Ta3TiMg3N8 in R-3m; r2SCAN; magnesium electric field gradient (Vzz): 0.17 ×10²¹ V/m²; asymmetry parameter η of the Mg EFG tensor: 0.56; Mg quadrupolar coupling constant CQ (absolute value): 0.820 MHz; highest zero-field quadrupole resonance frequency of the Mg nuclei: 0.233 MHz; titanium electric field gradient (Vzz): -0.88 ×10²¹ V/m²; asymmetry parameter η of the Ti EFG tensor: 0.00
AuNiZr4 in P4/mcc; r2SCAN; imaginary dielectric function ε2 (interband only) at 0.5 eV: 150; imaginary dielectric function ε2 (interband only) at 0.75 eV: 78; imaginary dielectric function ε2 (interband only) at 1 eV: 60; imaginary dielectric function ε2 (interband only) at 1.25 eV: 39; imaginary dielectric function ε2 (interband only) at 1.5 eV: 28; imaginary dielectric function ε2 (interband only) at 2 eV: 19